Computed values

In_Zn (8-fold site) in Zn4Ca3 in #12 (1 in 20) was studied in PET-OMat-S (machine-learned potential), where its substitution energy E_sub equals -0.3 eV.
Ge_In in InIr8La3 in #160 (1 in 4) was studied in DFT (PBEsol), where its substitution energy E_sub equals 0.2 eV.
Cu_Zn in chalcopyrite zinc tin phosphide in #122 (1 in 8) was studied in DFT (r2SCAN), where its substitution energy E_sub equals 1.0 eV.
Within PET-OMat-S (machine-learned potential), Br_Si in C40 tungsten disilicide (1 in 18) is found to have a substitution energy E_sub of 4.7 eV.
Within r²SCAN+SOC, Ge_In (site 3 of 5) in Ga2In5As2Sb5 in #8 (1 in 15) (remark: doubtful: it includes the strain energy of another functional's geometry) is found to have a substitution energy E_sub of 1.1 eV.
Within hybrid DFT (HSE06), Pt substituting for Au in HfAu2Al in Fm-3m (1 in 16) (remark: doubtful) is found to have a substitution energy E_sub of -1.5 eV.
Within DFT (r2SCAN), Ag_Nb in L12 Ru3Nb in #221 (1 in 8) (remark: doubtful) is found to have a substitution energy E_sub of 3.3 eV.
Within DFT (r2SCAN), Mn_Cu in copper aluminate in #141 (1 in 4) (remark: doubtful: it includes the strain energy of another functional's geometry) is found to have a substitution energy E_sub of -3.1 eV.
Sb_Se (site 3 of 3) in SnHf2SSe5 in #8 (1 in 30) was studied in optB88-vdW (remark: doubtful: it includes the strain energy of another functional's geometry), where its substitution energy E_sub equals 1.3 eV.
N_O (6-fold site) in RuSrBa2O6 in #87 (1 in 24) was studied in DFT (r2SCAN) (remark: not the ground state), where its substitution energy E_sub equals 3.7 eV.
Se_Te (site 3 of 8) in ordered Cd0.125Hg0.875Te in #8 (1 in 24) was studied in DFT (r2SCAN), where its substitution energy E_sub equals -0.1 eV.
Within optPBE-vdW, Cd_Zn in ZnRh4Hf2Sc in #166 (1 in 4) is found to have a substitution energy E_sub of 0.5 eV.